compound & symmetry & system & functional & remark & result \\
\hline
InAl$_{7}$As$_{7}$P & Cm, no. 8 & biaxially strained by -1.5% in the (100) plane & r²SCAN & doubtful & mean electron effective mass 0.32 electron masses \\
Mg$_{2}$Zn$_{2}$TeS$_{3}$ & Cm, no. 8 & - & r²SCAN & - & formation energy -1.17 eV per atom \\
Hf$_{2}$Pd$_{3}$Au$_{4}$ & C2/m, no. 12 & +2.4% uniaxial deformation along [010] & r2SCAN+D3(BJ)-ATM & - & density of states within about 0.2 eV of the Fermi level 0.321 states/eV per atom \\
Rh2Cd3 & P-3m1 & - & PBEsol & - & density of states within about 0.2 eV of the Fermi level 0.393 states/eV per atom; shear modulus (Hill average) 38.86 GPa; Young's modulus (Hill average) 105.1 GPa; elastic constant C11 171.4 GPa; elastic constant C12 109.1 GPa; elastic constant C13 65.85 GPa \\
NiFe2Se4 & C2/m & -2.25% biaxial strain in the (001) plane & LDA+SOC & - & density of states within about 0.2 eV of the Fermi level 0.974 states/eV per atom; largest spin moment on one atom 1.727 μB; largest orbital moment on one atom, in size 0.061 μB \\
KPtO$_{6}$I & P312, no. 149 & - & MACE-MPA-0 (machine-learned potential) & without LO-TO splitting & highest zone-center phonon frequency 586 cm⁻¹ \\
CdCo$_{2}$AsP & I4mm, no. 107 & - & HSE06 & doubtful & formation energy -0.08 eV per atom \\
SrCaIr$_{2}$O$_{6}$ & C2/m, no. 12 & - & HSE06 & - & theoretical band gap 0.00 eV \\
Cd$_{4}$Hg$_{2}$SeTe$_{5}$ & Cm, no. 8 & - & Stillinger-Weber (force field) & - & bulk modulus 44 GPa \\
NiAg$_{2}$CuSn$_{2}$ & Immm, no. 71 & - & r²SCAN & - & density of states within about 0.2 eV of the Fermi level 0.434 states/eV per atom \\
SnH2F2 & C2/c & - & r²SCAN & - & mean electron effective mass 0.88 electron masses \\
AgAlGeO$_{4}$ & I-4, no. 82 & - & SCAN & - & theoretical band gap 1.14 eV \\